DFT results

r²SCAN+rVV10 run on Rb3LaDy2Te6 (space group C2/m, #12) finished: electron density of states mass = 1.4 m_e, effective density of conduction states at 300 K = 4e+19 per cm³, distance to the next conduction band = 0.17 eV, hole mass = 0.61 m_e, hole density of states mass = 1.1 m_e, effective density of valence states at 300 K = 3.1e+19 per cm³
r²SCAN+U run on NaMoH2F8 (space group Cccm, #66) finished: electron density of states mass = 26 m_e, effective density of conduction states at 300 K = 3.3e+21 per cm³, distance to the next conduction band of its spin = 0.07 eV, hole density of states mass = 23 m_e, effective density of valence states at 300 K = 2.8e+21 per cm³, distance to the next valence band of its spin = 2.91 eV
DFT-r2SCAN run on Bi2TaO5F (space group Pca21, #29) finished: electron density of states mass = 1.0 m_e, effective density of conduction states at 300 K = 2.6e+19 per cm³, distance to the next conduction band = 0.02 eV, hole mass = 2.7 m_e, hole density of states mass = 3.4 m_e, effective density of valence states at 300 K = 1.6e+20 per cm³
r²SCAN+U+rVV10 run on RbTl2MnBr6 (space group P1, #1) finished: electron density of states mass = 2.2 m_e, effective density of conduction states at 300 K = 8.3e+19 per cm³, distance to the next conduction band of its spin = 0.08 eV, distance to the conduction bottom of the other spin = 2.79 eV, hole mass = 2.6 m_e, hole density of states mass = 1.7 m_e